Computed values

Formula  System  Functional  Theoretical minimum direct band gap [eV]
Ga1 In1 S1 Se1  2D form, +1% biaxial strain in its plane  DFT (LDA)  1.517